Computed values

We ran r2SCAN + SOC on K<sub>2</sub>HgCdF<sub>6</sub> (P2<sub>1</sub>/c, #14) and found that its energy separation of the spin-split valence bands is 0.00 meV, its spin-splitting coefficient α<sub>VB</sub> is 0.00 eV Å, its conduction-band spin splitting is 0.00 meV and its conduction-band spin-splitting constant α is 0.00 eV Å.
We ran r2SCAN + SOC on CaAgBiSe<sub>3</sub> (P2<sub>1</sub>/m, #11) and found that its energy separation of the spin-split valence bands is 0.00 meV, its spin-splitting coefficient α<sub>VB</sub> is 0.00 eV Å, its conduction-band spin splitting is 0.00 meV and its conduction-band spin-splitting constant α is 0.00 eV Å.
We ran r2SCAN + SOC on Zn<sub>3</sub>SbI<sub>3</sub> (Pm, #6) and found that its energy separation of the spin-split valence bands is 10 meV, its spin-splitting coefficient α<sub>VB</sub> is 0.50 eV Å, its conduction-band spin splitting is 5 meV and its conduction-band spin-splitting constant α is 0.26 eV Å.
When KGaCr<sub>2</sub>O<sub>8</sub> (C2/m, #12) is calculated with r2SCAN + SOC, the energy separation of the spin-split valence bands is 0.00 meV, the spin-splitting coefficient α<sub>VB</sub> is 0.00 eV Å, the conduction-band spin splitting is 0.00 meV and the conduction-band spin-splitting constant α is 0.00 eV Å.
We ran r2SCAN + SOC on C14H14O3 (P-1) and found that its energy separation of the spin-split valence bands is 0.00 meV, its spin-splitting coefficient α<sub>VB</sub> is 0.00 eV Å, its conduction-band spin splitting is 0.00 meV and its conduction-band spin-splitting constant α is 0.00 eV Å.
When Mg<sub>3</sub>In<sub>2</sub>Cl<sub>8</sub> (C2/m, #12) is calculated with r2SCAN + SOC, the energy separation of the spin-split valence bands is 0.00 meV, the spin-splitting coefficient α<sub>VB</sub> is 0.00 eV Å, the conduction-band spin splitting is 0.00 meV and the conduction-band spin-splitting constant α is 0.00 eV Å.
When BiGaHfO<sub>5</sub> (C2/c, #15) is calculated with r2SCAN + SOC, the energy separation of the spin-split valence bands is 0.00 meV, the spin-splitting coefficient α<sub>VB</sub> is 0.00 eV Å, the conduction-band spin splitting is 0.00 meV and the conduction-band spin-splitting constant α is 0.00 eV Å.
We ran r2SCAN + SOC on Ag<sub>4</sub>SiS<sub>4</sub> (C2, #5) and found that its energy separation of the spin-split valence bands is 12 meV and its conduction-band spin splitting is 0.00 meV.
We ran r2SCAN + SOC on Cs<sub>2</sub>AgNbS<sub>4</sub> (Fddd, #70) and found that its energy separation of the spin-split valence bands is 0.00 meV, its spin-splitting coefficient α<sub>VB</sub> is 0.00 eV Å, its conduction-band spin splitting is 0.00 meV and its conduction-band spin-splitting constant α is 0.00 eV Å.
We ran r2SCAN + SOC on C<sub>9</sub>H<sub>3</sub>F<sub>5</sub>O<sub>2</sub> (P-1, #2) and found that its energy separation of the spin-split valence bands is 0.00 meV, its spin-splitting coefficient α<sub>VB</sub> is 0.00 eV Å, its conduction-band spin splitting is 0.00 meV and its conduction-band spin-splitting constant α is 0.00 eV Å.
When BaSi<sub>4</sub>O<sub>9</sub> (P321, #150) is calculated with r2SCAN + SOC, the energy separation of the spin-split valence bands is 0.00 meV and the conduction-band spin splitting is 0.00 meV.
We ran r2SCAN + SOC on ferroelectric colemanite (CaB<sub>3</sub>O<sub>4</sub>(OH)<sub>3</sub>·H<sub>2</sub>O) and found that its energy separation of the spin-split valence bands is 1 meV and its conduction-band spin splitting is 0.00 meV.